DFT results

At the DFT-r2SCAN level, a C vacancy near the interface of SiO2 on 4H-SiC(11-20) (3.8 Å into the 4H-SiC from interface 1, at a site bonded to 4 Si) (remark: one site in one model; the same calculation in HSE06 missed its lab check) shows a transition level above valence band of 4H-SiC (+2/+1) of 1.12 eV, a transition level above valence band of 4H-SiC (+1/0) of 1.41 eV and a transition level above valence band of 4H-SiC (0/-2) of 2.39 eV.